Si₂Ge≡Ge• centre near the SiO2/relaxed Si0.75Ge0.25(001) interface, 1.4 Å into the Si0.75Ge0.25 from interface 1, total charge 0, reaction: Ge• + H2 → Ge-H + H by LC-ωPBE (remark: one path at one site in one model; the released atom ends up bonded, not free; an end point may not be fully relaxed; the same calculation in HSE06 missed its lab check) => energy of the transition state relative to the final state 0.89 eV
Si dangling bond (backed by three N) near the interface of SiO2 on Si3N4, 2.0 Å into the amorphous Si3N4 from interface 1, total charge 0, reaction: Si-H → bare Si + H on a nearby anion by RPBE (remark: one path at one site in one model; the products have a lower arrangement; not checked against measurements) => energy of the transition state relative to the final state 1.31 eV, reaction energy ΔEr (EFS − EIS) 1.79 eV
Ge(110), with one H on each top Ge atom, etch step (*Ge)(*GeH)2GeH + HCl(g) → (*Ge)(*GeH)2GeCl + H2(g) (HCl replacing H), 1.36 nm² cell by HSE06-D3(BJ)//r2SCAN+rVV10 with a ωB97M-V cluster correction (remark: r2SCAN+rVV10 missed its lab check on barriers; a state may be no true minimum) => transition-state energy relative to the adsorbed products 2.09 eV
β-Si3N4(0001) with 6.0 NH2 and 6.0 NH per nm², etch step (*N)SiF3 + NH3(g) → *NH + SiF3(NH2)(g) (NH3 breaking the last Si-N back bond; once the site has reacted with 2 HF), 1.50 nm² cell by RPBE//r2SCAN+rVV10 (remark: r2SCAN+rVV10 missed its lab check on barriers; a higher saddle may lie on the way; the by-product is still bonded; the saddle covers only a later part of the step; the saddle covers only part of the step) => ETS − E_products(ads) 0.76 eV